DFT-r2SCAN predicts that monoclinic Sr5Zn6 (C2/m) has a DOS within ~0.4 eV of E_F of 0.782 states/eV per atom.
r²SCAN+D3(BJ)-ATM gives Au incorporated on the Pt sublattice (Au_Pt) (site 2 of 3) in monoclinic SrPt3 (C2/m) (1/27 substitution) a DOS within ~0.4 eV of E_F of 0.537 states/eV per atom.